Calculated properties

Formula; Symmetry; Case; Theory; Remark; Isotopic shift Δν in the harmonic approximation (³⁰Si relative to ²⁸Si at the Si atom of the defect) [cm-1]; ¹⁶O → ¹⁸O isotope shift of the harmonic frequency for an O atom 1.65 Å from the defect Si atom [cm-1]
hexagonal lanthanum sesquioxide; P-3m1; pair made of a substitutional F impurity at the O site and a substitutional Si impurity at the La site, charge +2, at a 6-fold site of O, Cs symmetry, local vibrational mode: the 2nd highest of 4; r2SCAN meta-GGA; its lab check passed, but had no case like this; -13.6; -13.7